## F-43m CdSe(110) on I-42d ZnSnSb2(110)
r2SCAN+rVV10 with HSE06 band edges results
remark: not checked against measurements
valence band offset ΔE_v (positive if lower in the substrate): -1.36 eV
conduction band offset ΔE_c (positive if lower in the substrate): -0.33 eV

## a-Ta0.8Hf0.2O2.4/1L WSe2 interface
r2SCAN results
remark: a learned potential made the glass; this method failed its lab check
mass density of the insulator: 7.209 g/cm3
electronic contribution to the insulator's dielectric constant: 3.856

## a-HfO2 with an Al3Sb metal gate
r2SCAN with HSE06 band edges results
remark: a learned potential made the glass; doubtful
Φ_Bp: 4.396 eV

## P-doped HfSi2(010)/Si(001) interface (P on Si site), 1.69 x 10^14 cm^-2
HSE06 results
remark: the contact is strongly strained; an idealized interface; the same calculation in r2SCAN failed its lab check
ΔE_seg (bulk Si → interface): -0.86 eV
E(solute at interface) − E(solute in bulk HfSi2): -0.20 eV
partitioning energy (bulk HfSi2 minus bulk Si): -0.66 eV

## orthorhombic BaBr2(100) deposited on rhombohedral AlF3(01-12)
r2SCAN+rVV10 results
interfacial work of separation: 0.99 J m⁻²
minimum interfacial distance: 2.43 angstrom
potential step due to the interface dipole: -1.86 eV

## tetragonal Th2N2Te(101)/zircon-type ZrSiO4(100)
r2SCAN+rVV10 with HSE06 band edges results
valence band offset ΔE_v (positive if lower in the substrate): 4.11 eV
conduction band offset ΔE_c (positive if lower in the substrate): -0.34 eV

## B2 TbMg(100) deposited on tetragonal AgAlS2(101)
r2SCAN+rVV10 results
remark: this method failed a lab check: work of separation
interfacial work of separation: 2.61 J m⁻²

## a-Ga0.8La0.2O0.91N0.39/GaN interface
dielectric-dependent PBE0 results
remark: a learned potential made the glass
calculated gate dielectric bandgap: 3.602 eV

## half-Heusler TmNiSb(110) deposited on cubic FeSi(110)
r2SCAN+rVV10 results
interfacial work of separation: 3.30 J m⁻²
minimum interfacial distance: 2.31 angstrom
potential step due to the interface dipole: -1.78 eV

## Ge_Ga at the Pd(001)/GaAs(001) interface, 1.56 x 10^14 cm^-2
r2SCAN results
remark: an idealized interface; this method failed its lab check on Si and Ge
ΔE (substituting for Ga in bulk GaAs, relative to the main interface site): 1.29 eV
dopant energy when replacing gallium in the seventh atomic layer on the GaAs side, referenced to the principal interface site: 1.09 eV
relative energy (substituting for Ga in atomic layer 3 of GaAs, vs. main interface site): 0.54 eV
relative energy when substituting for Ga in the first GaAs atomic layer (main interface site = 0): 0.00 eV

## fluorite-type NiSi2(111) deposited on hexagonal BaAgSb(0001)
r2SCAN+rVV10 results
remark: this method failed a lab check: work of separation
interfacial work of separation: 0.77 J m⁻²

## Fddd Ag2SO4(011) on P-4m2 Ga2AsP(100) [zincblende (110)]
r2SCAN+rVV10 with HSE06 band edges results
valence band offset ΔE_v (positive if lower in the substrate): -2.20 eV
conduction band offset ΔE_c (positive if lower in the substrate): -0.79 eV